| Crystal | Symmetry | System | Functional | Defect formation enthalpy ΔHf [eV] |
|---|---|---|---|---|
| LiSr4AsTe2Se | P6_3/mmc | neutral Se vacancy (V_Se), under selenium-rich conditions | r2SCAN+rVV10 | 5.2 |